compound & symmetry & method & density of states within about 0.4 eV of the Fermi level [states/eV per atom] \\
\hline
monoclinic Ba3In2Bi2Sb2 & #8 & AM05 & 0.240 \\